{"compound": "Si (silicon)", "system": "In_Si–Al_Si complex, charge -1, spin 1/2, about C3v symmetry, nucleus: Si with 4 Si at 2.34 to 2.36 Å, 6.17 Å from the atom with the most spin, mean of 3 alike", "method": "PBEsol on HSE06 geometries", "Voronoi spin population of the atom [electrons]": 0.027}
{"compound": "Cu2O(100) with 5.6 bridging OH/nm² (model of native copper oxide)", "system": "tetrakis(dimethylamido)titanium adsorbed, cell footprint 1.43 nm²", "method": "r2SCAN+rVV10", "adsorption-induced change in cell dipole moment, positive with the positive end outward [e Å]": 0.33, "ZPE correction to the adsorption energy [eV]": 0.02, "harmonic entropy change of adsorption, ΔS_ads(250 °C, 1 bar) [J/(mol K)]": -209}
{"compound": "α-cristobalite SiO2(101) surface with 4.9 NH2/nm²", "system": "reaction N-H* + InMe3 → N-InMe2* + CH4 (first ligand exchange), calculated in a cell of 1.63 square nanometers", "method": "r2SCAN+rVV10", "remark": "the surface is metastable, as it has a lower form; charges from the smooth valence density", "AIM charge of the reacting H atom in the transition structure [e]": 0.39, "AIM charge of the reacting In atom in the transition structure [e]": 1.33, "AIM charge of the reacting C atom in the transition structure [e]": -0.41}
{"compound": "Sc-doped wurtzite AlN with Sc on 25% of cation sites, filling adjacent (0001) planes one after another", "system": "fully relaxed Al36Sc12N48 supercell, single-domain", "method": "r²SCAN", "piezoelectric coefficient e33 [C m⁻²]": 1.35, "piezoelectric coefficient e31 [C m⁻²]": -0.46, "piezoelectric coefficient e15 [C m⁻²]": -0.42, "piezoelectric stress constant e31,f of a clamped thin film [C m⁻²]": -0.97}
{"compound": "Mo lattice-matched in-plane to an Rh(100) substrate", "method": "RPBE", "remark": "the same calculation in r2SCAN+rVV10 missed its lab check on wetting", "energy cost per film atom of growing monolayer 1 from strain-free bulk metal (negative when wetting is favoured) [eV]": 0.33, "formation energy per atom of monolayer 2 relative to the unstrained bulk metal [eV]": 0.03, "change in surface energy on adding the first monolayer, relative to the bulk metal [J/m2]": 0.71, "mean adatom binding energy in the first ML, gas-phase atom reference (positive = bound) [eV]": 5.32, "overlayer-to-subsurface energy difference per atom, E_sub − E_surf, for the first ML capped by one substrate layer [eV]": -1.01}
{"compound": "tetragonal hafnium dioxide", "system": "H_O defect", "method": "HSE06", "nearest-neighbour H–O distance, charge state +3 [angstrom]": 0.97, "off-center distance of the H dopant, charge state +3 [angstrom]": 2.00, "nearest-neighbour H–Hf distance, charge state +1 [angstrom]": 2.04, "off-center distance of the H dopant, charge state +1 [angstrom]": 0.20}
{"compound": "cubic Y2O3", "space_group": "Ia-3", "system": "interstitial Pt", "method": "r2SCAN with HSE06 band edges", "remark": "a further charge may be stable; a lower state may be missing; a charge may not be stable; the carriers may be the host's own", "lowest stable charge state q [e]": -3}
{"compound": "process e⁻ + Mg(SiH3)Cl → MgCl⁻ + SiH3 (DEA, gas phase)", "method": "r2SCAN-D4//ωB97X-D3(BJ)", "remark": "not checked against measurements", "Eth (thermochemical, 0 K) [eV]": 0.94}
{"compound": "zinc-blende GeSi", "space_group": "F-43m", "system": "W on Ge's site", "method": "r2SCAN with HSE06 band edges", "remark": "a charge may not be stable; a further charge may be stable", "lowest stable charge state q [e]": -2}
{"compound": "a 5-layer stack of MoS2 in AbA BcB CaC AbA BcB stacking", "system": "sites lettered from the bottom, anions in capitals", "method": "optB86b-vdW", "remark": "not checked against measurements", "⟨φ⟩_2 − ⟨φ⟩_1 (layer averages of the electrostatic potential at the atoms, numbered from the lowest layer) [mV]": -50.4, "⟨φ⟩_3 − ⟨φ⟩_2 (layer averages of the electrostatic potential at the atoms, numbered from the lowest layer) [mV]": -59.5, "⟨φ⟩_4 − ⟨φ⟩_3 (layer averages of the electrostatic potential at the atoms, numbered from the lowest layer) [mV]": -59.7, "⟨φ⟩_5 − ⟨φ⟩_4 (layer averages of the electrostatic potential at the atoms, numbered from the lowest layer) [mV]": -66.8}
{"compound": "Be-doped wurtzite Zn0.67Mg0.33O with Be on 16.7% of cation sites", "system": "0 GPa, Zn24Mg16Be8O48 quasirandom supercell, single configuration", "method": "r²SCAN", "remark": "not checked against measurements", "thickness-mode electromechanical coupling coefficient kt² [%]": 10.4}
{"compound": "4H-silicon carbide", "system": "S_C defect, polytype 4H, site C_h, q = +2, N_def = 1E20 cm^-3, carrier scattering excluded, direction-averaged", "method": "PBEsol (partly with r2SCAN force constants) + T-matrix and Boltzmann transport", "remark": "the same calculation in r2SCAN missed its lab check on dopants that give free carriers; the defect's scattering is probably a little low", "300 K lattice thermal conductivity with phonon MFPs boundary-limited to 20 nm [W/m·K]": 25.5, "300 K lattice thermal conductivity with phonon MFPs boundary-limited to 100 nm [W/m·K]": 58.8, "300 K lattice thermal conductivity with phonon MFPs boundary-limited to 1000 nm [W/m·K]": 130}